First-principles data

According to vdW-DF, hexagonal TiPdSi (P-6m2) has a formation energy of -0.60 eV/atom. At the DFT (r2SCAN) level, PdMgSn (F-43m) shows a formation energy of -0.55 eV/atom. According to DFT-LDA, monoclinic KTlPdClBr₃ (Pm) has a formation energy of -1.14 eV/atom. According to PBEsol+D3, rhombohedral InGa₆P₇ (R3m) (remark: doubtful: it includes the strain energy of another functional's geometry) has a formation energy of -0.35 eV/atom. At the DFT-LDA level, rhombohedral CaGeTe₂ (R-3m) shows a formation energy of -0.83 eV/atom. According to DFT (PBEsol), monoclinic NbTiGe₂ (P2/m) has a formation energy of -0.43 eV/atom. According to GAM, tetragonal TiAgZnCd (P4mm) has a formation energy of -0.01 eV/atom. At the DFT (PBEsol) level, orthorhombic Na₂LiBrI₂ (Cmcm) shows a formation energy of -1.47 eV/atom. According to DFT-LDA, SrCaF2Br2 (P-1) (remark: doubtful: it includes the strain energy of another functional's geometry) has a formation energy of -3.25 eV/atom. According to DFT (r2SCAN), BeHg3S4 (I-42m) has a formation energy of -0.46 eV/atom. At the WC level, tetragonal LiCuInGaTe₄ (I-4) (remark: doubtful: it includes the strain energy of another functional's geometry) shows a formation energy of -0.37 eV/atom. According to DFT (r2SCAN), orthorhombic ordered AlP₀.₇₅As₀.₂₅ (Amm2) has a formation energy of -0.71 eV/atom. At the hybrid DFT (HSE06) level, HgGa4P4Te (R3m) shows a formation energy of -0.37 eV/atom. At the MACE-MPA-0 (machine-learned potential) level, orthorhombic Ag₃Au₅ (Amm2) shows a formation energy of -0.04 eV/atom. According to r²SCAN+D3(BJ), trigonal Sn₃S₅Te (P31m) has a formation energy of -0.50 eV/atom. According to DFT (r2SCAN), orthorhombic ordered LaCu₂Zn₁.₅Hg₀.₅ (C222) has a formation energy of -0.23 eV/atom. At the r²SCAN+rVV10 level, hexagonal TiPdP (P-62m) shows a formation energy of -0.99 eV/atom. At the r²SCAN+SOC level, tetragonal dihafnium nitride (I4₁/amd) shows a formation energy of -1.32 eV/atom. According to PET-OMat-S (machine-learned potential), tetragonal MgTiAgIn (P4mm) has a formation energy of -0.10 eV/atom. According to GAM, hexagonal LaIrAu (P-6m2) (remark: doubtful: it relaxed to a cell whose proportions differ from the given one's by over 8%) has a formation energy of -0.18 eV/atom. At the DFT (PBEsol) level, hexagonal NbCd₂ (P6/mmm) shows a formation energy of 0.30 eV/atom. At the hybrid DFT (HSE06) level, orthorhombic NbTi (Cmmm) (remark: doubtful: it includes the strain energy of another functional's geometry) shows a formation energy of 0.09 eV/atom. At the optPBE-vdW level, BaTa2F6 (P-31m) shows a formation energy of -2.83 eV/atom. According to optPBE-vdW, Ta3Si4 (I4/mmm) has a formation energy of -0.24 eV/atom. According to OFR2, TiMn2Ga (Fm-3m) (remark: doubtful) has a formation energy of -0.32 eV/atom. At the DFT (r2SCAN) level, post-perovskite CaPtO₃ shows a formation energy of -1.79 eV/atom. According to DFT (PBEsol), tetragonal Cd₂ZnSeTe₂ (I-4m2) has a formation energy of -0.44 eV/atom. According to DFT (PBEsol), monoclinic sodium hydrosulfide (C2) has a formation energy of -0.70 eV/atom. Measurements on NaHS (R-3m) find a formation enthalpy of -56.5 kcal/mol (298 K). According to OFR2, CoRh (Amm2) (remark: doubtful: it includes the strain energy of another functional's geometry) has a formation energy of 0.07 eV/atom. According to DFT-LDA, rhombohedral ordered Cd₀.₅Zn₀.₅In₂O₄ (R3m) (remark: doubtful: it includes the strain energy of another functional's geometry) has a formation energy of -1.75 eV/atom. According to DFT (PBEsol), hexagonal YAgAs (P6₃/mmc) has a formation energy of -0.73 eV/atom. At the hybrid DFT (HSE06) level, Ba8SiGe3O16 (Pm) shows a formation energy of -2.68 eV/atom.